Calculated properties

## monoclinic Al2InSe3 (space group C2/m)
r2SCAN+D3(BJ) results
calculated energy band gap: 1.83 eV

## orthorhombic Ge2Si3 (space group Imm2)
DFT (r2SCAN) results
calculated energy band gap: 0.60 eV